First-principles data

[r²SCAN+rVV10] Zr3TiSe8 (space group R-3m, No. 166): abs(CQ) for Ti = 9.11 MHz, highest-frequency Ti NQR line = 1.95 MHz
[r2SCAN] MoNi6Cu (space group P4/mmm, No. 123): magnetic moment at the Mo site = -0.05 μB
[r²SCAN+rVV10] RaEuAgS3 (space group C2/m, No. 12): mean atoms-in-molecules (AIM) charge on Ag = 0.44 e, mean atoms-in-molecules (AIM) charge on Ra = 1.50 e, mean atoms-in-molecules (AIM) charge on Eu = 1.72 e, mean atoms-in-molecules (AIM) charge on S = -1.22 e
[r2SCAN] La8Ru2Rh3 (space group C2/m): E_f = -0.49 eV/atom
[r²SCAN shifted to the HSE06 gap] CsBiZnF6 (space group P-31c, No. 163): n∞ = 1.52, ε_inf = 2.32, index of refraction at 589 nm = 1.54, long-wavelength birefringence = 0.031, Δn(589 nm) = 0.033, νd = 44
[r2SCAN] Y4ZnGa3 (space group P4/mmm, No. 123): interband ε2 at 3 eV = 15, interband ε2 at 5 eV = 5.7
[r²SCAN shifted to the HSE06 gap] LuAg(SO4)2 (space group P21/m): optical absorption edge at 1 μm⁻¹ (direct transitions only) = 5.90 eV, calculated onset energy in excess of the band gap Eg = 0.81 eV, optical absorption edge at 10 μm⁻¹ (direct transitions only) = 8.42 eV, 589 nm absorption coefficient due to k-conserving transitions = 0.00 per μm, ideal solar cell efficiency for a 0.5 μm thick absorber with direct absorption only = 0.0 %
[r2SCAN] Ba12Ag6Ga (space group Im-3, No. 204): mean atomic volume = 41.8 A^3/atom
[r²SCAN+rVV10] K3Tl3SnBr8 (space group R-3m): mean atoms-in-molecules (AIM) charge on K = 0.84 e, mean atoms-in-molecules (AIM) charge on Tl = 0.68 e, mean atoms-in-molecules (AIM) charge on Sn = 1.18 e, mean atoms-in-molecules (AIM) charge on Br = -0.72 e
[r2SCAN] MgZr2 (space group C2/m, No. 12) (remark: metallic, and in good metals electrons carry most of the heat): bulk-to-shear modulus ratio = 1.86, compressional wave velocity = 4.99 km/s, S-wave velocity VS = 2.79 km/s, vm = 3.10 km/s, ΘD = 326 K, theoretical minimum κL = 0.73 W m⁻¹ K⁻¹
[r2SCAN] Sr2LaIrO6 (space group C2/m, No. 12): second-order elastic constant C46 = -20.0 GPa
[r2SCAN] Ta3V3Sb2 (space group R32, No. 155), 121Sb Mössbauer spectrum: Sb IS vs. InSb = 3.65 mm/s, Mössbauer quadrupole coupling of antimony = -0.28 mm/s, EFG tensor eigenvalue Vzz for Sb = 0.64 ×10²¹ V/m², quadrupole asymmetry parameter for antimony = 0.00
[r2SCAN] La6FeIn2 (space group I4/mmm): mean atomic volume = 31.6 A^3/atom
[r2SCAN] Li6Au5Cd (space group Immm, No. 71): N(EF) with SOC = 0.25 per eV per atom
[r2SCAN] Sr12Zn5In (space group Immm, No. 71): ρλ product along the least favorable axis = 54.5 ×10⁻¹⁶ Ω m², spin polarization of the current = -5 %
[r2SCAN] Ti6Rh5Pd (space group Immm, No. 71): volume dependence of the magnetic moment, ∂ln m/∂ln V = 1.94, bulk modulus = 197 GPa